Computed values

Formula; Space group; Case; Functional; Remark; Result; lab value
Al2MgO4 spinel; Fd-3m, No. 227; Se_O, 3.12% Se; HSE06; -; "unit-cell parameter a 8.151 Å; average nearest-neighbor distance at the 4-coordinate dopant site 2.357 Å; ΔV/V (per-atom volumes) 2.775 %"; -
CaOBr; C2/m; -; TM; -; "calculated largest spacing between adjacent energy levels near the Fermi level 3.096 eV; calculated occupied-unoccupied gap 3.096 eV"; -
trigonal VNb4C2N3; P3m1, No. 156; neutral Vac_Nb (site 4 of 4), 40-atom cell; PBEsol; -; average DOS within approximately ±0.4 eV of the Fermi level 0.425 states/eV per atom; -
BaPd2GaSb; P4/nmm; (100) surface, 4.6 Å film; PET-OMAD-S (machine-learned potential); -; surface energy γ 0.66 J/m2; -
tetragonal Zn2Ru2YC; P4/mmm, No. 123; In_Zn, 12.5% In; MVS; -; average DOS within approximately ±0.4 eV of the Fermi level 0.441 states/eV per atom; -
K2CaSnO4; P2/m; neutral K vacancy (site 2 of 2), 32-atom cell, from the pure elements; PET-OMat-S+D3(BJ) (machine-learned potential); -; defect formation energy 3.39 eV; -
trigonal HgCd5Se3Te3; P3m1, No. 156; S_Se (site 1 of 3), 1 in 9; MS-PBEl; doubtful: it includes the strain energy of another functional's geometry; ΔE_sub 0.11 eV; -
Heusler AlCo2Ta; -; Nb_Al, 1 in 8; PBEsol; -; ΔE_sub 2.21 eV; -
IrB; -; (100) film, about 8 Å thick, with Co for the outermost Ir; HSE06; -; "average DOS within approximately ±0.2 eV of the Fermi level 0.315 states/eV per atom; electron spin polarization in an energy window around EF -9.73 %; maximum local spin moment 1.540 Bohr magnetons"; -
tetragonal Ni3Co2Si10; I4/mmm, No. 139; Al_Si (site 3 of 3), 10% Al; r2SCAN; -; "unit-cell parameter a 3.785 Å; lattice constant c 26.91 Å; average nearest-neighbor distance at the 4-coordinate dopant site 2.368 Å; ΔV/V (per-atom volumes) 1.322 %"; -
orthorhombic NbTi2B4; Immm, No. 71; Sn_Nb, 1 in 5; r2SCAN; -; ΔE_sub 6.46 eV; -
rhombohedral KFrCl2; R-3m, No. 166; -; HISS; -; "calculated largest spacing between adjacent energy levels near the Fermi level 6.393 eV; calculated occupied-unoccupied gap 6.393 eV"; -
Sr2Ti2Bi2OF2; I4/mmm; -; PBEsol+DMFT; -; "largest long-lived d-shell local moment in the paramagnetic state 0.313 Bohr magnetons; instantaneous d-shell moment (maximum over sites) 1.519 Bohr magnetons; mass enhancement factor 1.420"; -
rhombohedral Ir3VY2; R-3m, No. 166; -; optPBE-vdW; -; average DOS within approximately ±0.4 eV of the Fermi level 0.623 states/eV per atom; -
2H-GaS; -; -; HSE06+D3(BJ); -; "calculated largest spacing between adjacent energy levels near the Fermi level 2.153 eV; calculated occupied-unoccupied gap 2.153 eV"; band gap = 2.5 eV
cubic HgFr2F6; Fm-3m, No. 225; neutral V_Fr, 36-atom cell; r2SCAN; -; "average nearest-neighbor outward relaxation at the defect site 0.123 Å; largest displacement of a host atom 0.132 Å"; -
monoclinic FeTlNa2O4; P2/m, No. 10; Sn_Tl, 1 in 4; optPBE-vdW; -; "calculated largest spacing between adjacent energy levels near the Fermi level 0.324 eV; calculated occupied-unoccupied gap 0.000 eV"; -
tetragonal MnCuCs2I6; I4/mmm, No. 139; -; r2SCAN+rVV10; -; E_form -1.25 eV/atom; -
cubic GaInLaCa; F-43m, No. 216; -; r2SCAN; -; V/N 27.9 Å^3/atom; -
trigonal CoSeS; P3m1, No. 156; -; LDA (VWN); -; calculated energy gap 0.00 eV; -
tetragonal BiNiO4; I4_1md, No. 109; (100) slab, 10.0 Å film; PBEsol; -; total magnetic moment per atom 0.10 μB per atom; -
orthorhombic Ag2H2F5; Immm, No. 71; (100) slab, 5.3 Å film; HSE06; -; calculated energy gap 0.00 eV; -
monoclinic Cs3BAs2; C2/c, No. 15; -; HSE06; -; E_form -0.43 eV/atom; -
V3Mo8; C2/m; (100) surface, 14.1 Å film; r2SCAN; -; "mean distance to the closest neighbouring atom 2.631 Å; film thickness (nucleus to nucleus) 13.27 Å; minimum distance between any two atoms 2.491 Å"; -
delafossite PdCoO2; R-3m; -; WC; doubtful: the average over energy may be far from the value at the Fermi level itself, and can even change the other way; average DOS within approximately ±0.4 eV of the Fermi level 0.353 states/eV per atom; -
Ba3ScIr2O9; P-3m1; K substituting for Ba (site 1 of 2), 1 in 6; SevenNet-0 (machine-learned potential); -; ΔE_sub 2.97 eV; -
tetragonal Ga2Cu2Y; P4/nmm, No. 129; -; PBEsol; without LO-TO splitting; highest phonon wavenumber at q = 0 (without LO–TO splitting) 259 cm⁻¹; -
tetragonal IrCs3O4; I4/mmm, No. 139; Pt_Ir, 1 in 4; PBEsol; doubtful; ΔE_sub 1.12 eV; -
tetragonal FeVTa6; I4/mmm, No. 139; (100) slab, 11.2 Å film; HSE06; -; calculated energy gap 0.00 eV; -
orthorhombic InAgS2; -; (100) slab, 14.0 Å film; PBEsol; -; EA 5.00 eV; -
cubic CdFrCl3; Pm-3m, No. 221; neutral V_Fr, 40-atom cell; r2SCAN+D3(BJ); -; maximum local spin moment 0.038 Bohr magnetons; -
Ge8SiC; Imm2; As substituting for Si, 1 in 5; SevenNet-0 (machine-learned potential); doubtful: it relaxed to a cell whose proportions differ from the given one's by over 8%; ΔE_sub 0.23 eV; -